r2SCAN+rVV10 predicts that an Al interstitial in Hg4BeSe5 (space group I-4) (remark: with one Hg atom pushed out of its site, may include the filling of a band) has a voltage for one added Al atom of -0.18 V. r2SCAN predicts that an Al interstitial in Fe5SiB2 (space group I4/mcm) (remark: with one B atom pushed out of its site) has a voltage for one added Al atom of -0.98 V and a volume that one added Al atom takes up of 14.0 Å³.